Computed values

With PBEsol, we obtain for BaIrCuZn (space group R3m, No. 160) a crystal density of 8.617 g/cm³, an avg. NN distance rNN of 2.631 Å, a unit-cell parameter a of 4.342 Å, a c lattice constant of 16.24 Å and an average distance from the Ba site to its 14 nearest neighbors of 3.501 Å.